Formula; Symmetry; System; Theory; Remark; C_Q(¹⁷O) [MHz]; Spin-up minus spin-down electron count in the atom's Voronoi cell [electrons]
α-quartz SiO2; P3221; C on Si's site next to a vacancy of Si, charge -3, spin 1/2, about C1 symmetry, nucleus: O with 1 Si at 1.60 Å, with the most spin; r²SCAN on HSE06 geometries; HSE06, which gave the structure, may spread the hole too far; -9.23; 0.580
monoclinic HfO₂; P2₁/c; tungsten interstitial, charge -1, spin 1/2, about C1 symmetry, nucleus: O with 3 Hf at 2.10 to 2.17 Å and 1 W at 2.17 Å, 2.17 Å from the atom with the most spin; r²SCAN on HSE06 geometries; -; -2.15; 0.021